Simulation summary

With optB88-vdW//r2SCAN+rVV10, we obtain for the reaction LaCp3 → C15H14La* + H* (by C-H scission, on the surface's metal atoms; LaCp3 = tris(cyclopentadienyl)lanthanum) at a full inhibitor layer of aniline (bound by aniline → C6H6N* + ½ H2; 4.5 per nm²) on TiN(100) (clean surface) (1.78 nm² cell) (remark: not checked against measurements; its electronic state is in doubt; other bonds change too) a surface reaction barrier starting from the adsorbed state of 3.09 eV.
With HSE06-D3(BJ)//r2SCAN+rVV10, we obtain for the reaction Ru(EtCp)2 → Ru(EtCp)* + EtCp* (Ru(EtCp)2 = bis(ethylcyclopentadienyl)ruthenium) on bare amorphous HfO2 surface (1.19 nm² cell) (remark: r2SCAN+rVV10 missed its lab check on barriers; a lower path may exist; crowded by its periodic images; one patch of a glass that a learned potential made) a surface reaction barrier starting from the adsorbed state of 2.51 eV.
With rev-vdW-DF2//r2SCAN+rVV10, we obtain for the reaction SiMe2Cl2 → SiMe2Cl* + Cl* (with one of the surface's OH pulled off it and onto the Si in the product's settled form, so that the unit has no bond to the surface; SiMe2Cl2 = dichlorodimethylsilane) on a-Al2O3 slab with 7.2 surface OH per nm² (1.11 nm² cell) (remark: r2SCAN+rVV10 missed its lab check on barriers; a lower path may exist; one patch of a glass that a learned potential made; the slab has a lower form) a surface reaction barrier starting from the adsorbed state of 1.17 eV and a transition-state energy referenced to the reactants at infinite separation of 0.36 eV.
Calculations on the reaction C4H12NSi* → CH3* + C3H9NSi* at a full inhibitor layer of bis(dimethylamino)dimethylsilane (bound by SiMe2(NMe2)2 → SiC4H12N* + C2H6N*; 1.3 per nm²) on bare W(110) (1.48 nm² cell) with r2SCAN+rVV10 (remark: this method missed its lab check on layers' densities and losses) yield an activation barrier of 0.74 eV.
With optB88-vdW//r2SCAN+rVV10, we obtain for the reaction N-H* + Hf(NMe2)4 → N-Hf(NMe2)3* + HNMe2 (Hf(NMe2)4 = tetrakis(dimethylamido)hafnium) on θ-TaN(0001), with a full layer of NH in the places of the next N (0.89 nm² cell) (remark: r2SCAN+rVV10 missed its lab check on barriers; a structure isn't fully relaxed; crowded by its periodic images; its electronic state is in doubt) a surface reaction barrier starting from the adsorbed state of 1.00 eV.
Calculations on the reaction C6H6N* + H2 → aniline + H* at a full inhibitor layer of aniline (bound by aniline + OH* → C6H6N* + H2O; 2.7 per nm²) on a-MoO3 surface (4.1 OH nm⁻²) representing the native oxide of molybdenum (1.46 nm² cell) with r2SCAN+rVV10 (remark: this method missed its lab check on layers' densities and losses; a lower path may exist; a structure isn't fully relaxed; one patch of a glass that a learned potential made) yield a surface reaction barrier starting from the adsorbed state of 1.85 eV and a transition-state energy referenced to the reactants at infinite separation of 1.78 eV.
Calculations on the reaction O-H* + Ru(tmm)(CO)3 → O-Ru(CO)3(tmm·H)* (Ru(tmm)(CO)3 = tricarbonyl(trimethylenemethane)ruthenium) on hydroxylated α-cristobalite SiO2(101) (4.9 single silanols/nm²) (1.63 nm² cell) with optB88-vdW//r2SCAN+rVV10 (remark: r2SCAN+rVV10 missed its lab check on barriers; the saddle may be that of another motion) yield a surface reaction barrier starting from the adsorbed state of 1.07 eV and a transition-state energy referenced to the reactants at infinite separation of 0.36 eV.
Calculations on the reaction Ru(acac)(CO)2* + H2 → RuH(CO)2* + Hacac on β-Si3N4(0001) with 6.0 OH and 6.0 NH per nm², carrying the product of O-H* + Ru(acac)2(CO)2 → O-Ru(acac)(CO)2* + Hacac (1.50 nm² cell) with ωB97M-V//r2SCAN+rVV10 (remark: not checked against measurements; the precursor's own reaction is doubtful; the slab has a lower form) yield a surface reaction barrier starting from the adsorbed state of 0.92 eV, a transition-state energy referenced to the reactants at infinite separation of 0.52 eV, a final-state energy with products adsorbed, relative to reactants at infinite separation of -0.55 eV, a reaction energy from the separated reactants to the separated products of 0.72 eV and an energy required to desorb the gaseous product of 1.28 eV.